DFT results

Fe2Ni3Ag in #123 was studied in PBEsol, where its crystallographic density Dx equals 9.346 g/cc, its mean nearest-neighbor separation equals 2.470 Å, its length of lattice vector a equals 2.562 Å, its lattice constant c equals 10.71 Å and its average nearest-neighbor distance at the 12-coordinate Ag site equals 2.661 Å.
Mo3Pb in #223 was studied in r2SCAN, where its crystallographic density Dx equals 12.03 g/cc, its mean nearest-neighbor separation equals 2.652 Å, its length of lattice vector a equals 5.151 Å and its average nearest-neighbor distance at the 12-coordinate Pb site equals 2.880 Å.